* TaN(100) (Fm3̄m)/Na₂Se(111) (Fm3̄m) junction, lattice match 2: r²SCAN+rVV10 closest atomic contact across the interface 2.39 Å, interfacial dipole 1.06 eV
* Cmc21 Ag2GeS3(010) on Fd-3m Si(111): r²SCAN+rVV10 closest atomic contact across the interface 2.14 Å
* CuSe₂(010) (Pnnm)/Rb₂ZnCl₄(010) (Pnma) junction: r²SCAN+rVV10 closest atomic contact across the interface 2.51 Å, interfacial dipole 0.199 eV
* Al(110) (Fm3̄m)/Y₂SiO₅(101̄) (C2/c) junction: r²SCAN+rVV10 closest atomic contact across the interface 1.85 Å, interfacial dipole 1.04 eV
* Cu(110) (Fm3̄m)/SnWO₄(010) (Pnna) junction: r²SCAN+rVV10 closest atomic contact across the interface 2.42 Å, interfacial dipole 0.532 eV
* Sr(101̄1) (P6₃/mmc)/CaZn₂As₂(101̄1) (P3̄m1) junction: r²SCAN+rVV10 closest atomic contact across the interface 3.10 Å, interfacial dipole -0.938 eV
* Immm V3B4(001) on R-3m RbLuS2(10-14): r²SCAN+rVV10 closest atomic contact across the interface 2.37 Å, interfacial dipole 1.55 eV
* C(0001) (P6₃/mmc)/Bi₂Se₃(0001) (R3̄m) junction: r²SCAN+rVV10 closest atomic contact across the interface 3.65 Å, interfacial dipole -0.893 eV
* Pm-3n Nb3Sn(110) on R-3m RbLuO2(10-14): r²SCAN+rVV10 closest atomic contact across the interface 2.07 Å, interfacial dipole 3.40 eV
* RuAl(100) (Pm3̄m)/Y₂Si₂O₇(110) (C2/m) junction, lattice match 2: r²SCAN+rVV10 closest atomic contact across the interface 2.11 Å, interfacial dipole 0.947 eV
* Cu(100) (Fm3̄m)/GaN(101̄0) (P6₃mc) junction, lattice match 2: r²SCAN+rVV10 closest atomic contact across the interface 1.96 Å, interfacial dipole -0.115 eV
* Ag(111) (Fm3̄m)/CsAgO(101) (I4/m) junction: r²SCAN+rVV10 closest atomic contact across the interface 2.21 Å, interfacial dipole 3.11 eV
* NaN₃(011̄2) (R3̄m)/SiO₂(101̄0) (P3₂21) junction: r²SCAN+rVV10 closest atomic contact across the interface 1.78 Å
* SrTl(111) (Pm3̄m)/AgCoO₂(0001) (P6₃/mmc) junction: r²SCAN+rVV10 closest atomic contact across the interface 2.39 Å, interfacial dipole -1.11 eV
* TiAl₃(112) (I4/mmm)/YNbO₄(010) (C2/c) junction, lattice match 2: r²SCAN+rVV10 closest atomic contact across the interface 1.92 Å, interfacial dipole 0.510 eV
* W(110) (Pm3̄n)/MgTe₂(110) (Pa3̄) junction, lattice match 2: r²SCAN+rVV10 closest atomic contact across the interface 2.71 Å, interfacial dipole -0.388 eV